thallium scandium sulfide (TlScS₂) (space group P6₃/mmc, no. 194)
functional: derived from our DFT code (r2SCAN) and from the RPA on formation and cohesion (on r2SCAN's orbitals)
RPA correction to the DFT formation energy: 0.00 eV atom⁻¹

8H-zinc monosulfide
functional: derived from our DFT code (r2SCAN) and from the RPA on formation and cohesion (on r2SCAN's orbitals)
RPA correction to the DFT formation energy: -0.049 eV atom⁻¹

Sr2CuGaO3S (space group P4/nmm)
functional: derived from our DFT code (r2SCAN) and from the RPA on formation and cohesion (on r2SCAN's orbitals)
RPA correction to the DFT formation energy: -0.049 eV atom⁻¹

KNaSO₄ (space group P3m1, no. 156)
functional: derived from our DFT code (r2SCAN) and from the RPA on formation and cohesion (on r2SCAN's orbitals)
RPA correction to the DFT formation energy: -0.01 eV atom⁻¹

HfSiSe (hafnium silicon selenide) (space group P4/nmm, no. 129)
functional: derived from ABINIT (r2SCAN) and from the RPA on formation and cohesion (on r2SCAN's orbitals)
RPA correction to the DFT formation energy: 0.078 eV atom⁻¹

InTi4N3 (space group P63/mmc)
functional: derived from VASP (r2SCAN) and from the RPA on formation and cohesion (on r2SCAN's orbitals)
RPA correction to the DFT formation energy: 0.148 eV atom⁻¹

Ag2HfS3 (space group Cmce)
functional: derived from our DFT code (r2SCAN) and from the RPA on formation and cohesion (on r2SCAN's orbitals)
RPA correction to the DFT formation energy: 0.057 eV atom⁻¹

Pd6CuTe (space group C2/m)
functional: derived from our DFT code (r2SCAN) and from the RPA on formation and cohesion (on r2SCAN's orbitals)
RPA correction to the DFT formation energy: -0.033 eV atom⁻¹

α-aluminum(III) oxide
functional: derived from our DFT code (r2SCAN) and from the RPA on formation and cohesion (on r2SCAN's orbitals)
RPA correction to the DFT formation energy: -0.102 eV atom⁻¹

wurtzite beryllium monoxide (space group P6₃mc, no. 186)
functional: derived from our DFT code (r2SCAN) and from the RPA on formation and cohesion (on r2SCAN's orbitals)
RPA correction to the DFT formation energy: -0.092 eV atom⁻¹

Sc₂GeSe (space group I4₁/amd, no. 141)
functional: derived from our DFT code (r2SCAN) and from the RPA on formation and cohesion (on r2SCAN's orbitals)
RPA correction to the DFT formation energy: 0.081 eV atom⁻¹

lithium lanthanum aluminum germanide (LiLaAlGe₂) (space group P3m1, no. 156)
functional: derived from ABINIT (r2SCAN) and from the RPA on formation and cohesion (on r2SCAN's orbitals)
RPA correction to the DFT formation energy: 0.052 eV atom⁻¹

palladium telluride (PdTe₅) (space group P2/m, no. 10)
functional: derived from our DFT code (r2SCAN) and from the RPA on formation and cohesion (on r2SCAN's orbitals)
RPA correction to the DFT formation energy: 0.013 eV atom⁻¹

AgAlO₂ (silver aluminium oxide) (space group P6₃/mmc, no. 194)
functional: derived from VASP (r2SCAN) and from the RPA on formation and cohesion (on r2SCAN's orbitals)
RPA correction to the DFT formation energy: -0.025 eV atom⁻¹

titanium vanadium nitride (TiVN) (space group P4/nmm, no. 129)
functional: derived from our DFT code (r2SCAN) and from the RPA on formation and cohesion (on r2SCAN's orbitals)
RPA correction to the DFT formation energy: 0.139 eV atom⁻¹

defect chalcopyrite mercury gallium sulfide
functional: derived from our DFT code (r2SCAN) and from the RPA on formation and cohesion (on r2SCAN's orbitals)
RPA correction to the DFT formation energy: -0.023 eV atom⁻¹